Calculated properties

- surface of amorphous HfO₂, initially clean, on which O atoms at an areal density of 5.0 nm⁻² have each been replaced with 2 Br, reaction O(surface) + Br2(g) → 2 Br(surface) + 1/2 O2(g), surface area of 1.20 nm² per cell: rev-vdW-DF2//r2SCAN+rVV10 (remark: not checked against measurements; a rebuilt layer, which a real surface needn't reach; one patch of a glass that a learned potential made) mean reaction energy (from zero up to this coverage) 0.40 eV
- single Bi adatom on a freestanding 1T-SnSe₂ monolayer: hybrid DFT (HSE06) (remark: a further charge may be stable) most stable charge with Fermi level in mid gap 1 e, highest stable charge 1 e, lowest stable charge 0.00 e
- fluorine interstitial (F_i) in a-In-Ga-Zn-O with In:Ga:Zn = 2:1:1, site of a threefold-coordinated fluoride anion at charge -1, F–In distances of 2.26, 2.44 and 2.47 Å, Fermi energy at the conduction band edge, with respect to ½F₂: DD-PBE0 (remark: a learned potential made the glass; not checked against measurements; one site in one model) formation energy (charge -1) -3.24 eV
- amorphous Al2O3 with 7.2 OH per nm², reaction triazole* → triazole at a full inhibitor layer of 1,2,4-triazole (bound by triazole + OH* → C2H2N3* + H2O; 2.7 per nm²), 1.11 nm² cell: rev-vdW-DF2//r2SCAN+rVV10 (remark: r2SCAN+rVV10 missed its lab check on layers' densities and losses; one patch of a glass that a learned potential made; the saddle may be that of another motion; the slab has a lower form) activation barrier 0.88 eV
- regular Si-N bond near the interface of nitrided SiO2 on 4H-SiC(11-20), 0.8 Å into the 4H-SiC from interface 1, total charge 0, reaction: among the atoms of Si-N + H2O, a step that breaks Si-O and O-H and forms Si-O, Si-O and N-H: hybrid DFT (HSE06) (remark: one path at one site in one model; a more direct path may be much lower; not checked against measurements) forward barrier 1.86 eV, reverse barrier 1.33 eV
- clean (110) surface of molybdenum, reaction C4H11OSi* + H2 → SiMe3(OMe) + H* at a full inhibitor layer of methoxytrimethylsilane (bound by SiMe3(OMe) → SiC4H11O* + ½ H2; 2.6 per nm²), supercell area 1.54 nm², p_gas = 10 Pa: transition-state theory on optB88-vdW//r2SCAN+rVV10 (remark: r2SCAN+rVV10 missed its lab check on layers' densities and losses; a barrierless path may exist; a higher saddle may lie on the way; a lower path may exist; the saddle covers only part of the step) log10 of the reverse rate constant in s⁻¹ (250 °C) 7.7, log10 of the reaction probability per collision (250 °C) -5.3
- underdense amorphous InGaZnO₄ of density 4.75 g/cm³, O atom (bonded to 2 In and 1 Ga at 1.82 to 2.24 Å), pristine structure from quench run 7: HSE06 on r2SCAN geometries (remark: such values missed their lab check; a learned potential made the glass; the sign means little, as η is near 1) quadrupole coupling C_Q of ¹⁷O -5.53 MHz
- free-standing rock-salt (Fm-3m) GaN(110) slab with 5 cation layers, pristine surface: r2SCAN+rVV10 (remark: not checked against measurements) energy of the crystal that it was cut from relative to the bulk wurtzite (P63mc) phase 867.8 meV per cation